Computed values

| Crystal | Case | Functional | Remark | Result |
|---|---|---|---|---|
| Pt(111) clean surface | reaction RuO4 → RuO3* + O* (dissociative adsorption), 1.07 nm² cell | RPBE//r²SCAN+rVV10 | r2SCAN+rVV10 missed its lab check on barriers; a structure isn't fully relaxed; its electronic state is in doubt | activation barrier (from the adsorbed state) 0.89 eV |
| the gas-phase ion-pair formation e⁻ + GaF2(NH2) → GaF(NH2)⁺ + F⁻ + e⁻ | - | CCSD(T)//ωB97X-D3(BJ) | not checked against measurements | thermochemical threshold energy at 0 K 10.04 eV |
| H interstitial in amorphous In-Ga-O (In:Ga = 1:5) | mean over samples, Fermi level at the conduction band minimum, against ½H2 | r2SCAN | a learned potential made the glass; the activation energy is too high, to judge by measurements | lowest formation energy plus long-range migration barrier (charge +1) 0.62 eV |
| a-Al2O3 with a surface OH coverage of 7.2 per nm² | reaction O-H* + HfCl4 → O-HfCl3* + HCl at a full inhibitor layer of butylphosphonic acid (bound by BuPO3H2 + OH* → PC4H10O3* + H2O; 5.4 per nm²), 1.11 nm² cell | rev-vdW-DF2//r²SCAN+rVV10 | not checked against measurements; from a constrained structure, not a true saddle; one patch of a glass that a learned potential made; the reference layer relaxed to a lower form; the slab has a lower form | transition-state energy (relative to the separated reactants) 6.41 eV; activation barrier (from the adsorbed state) 6.76 eV; shift of the transition-state energy by the inhibitor (inhibited less uninhibited surface, each at its best site) 7.73 eV |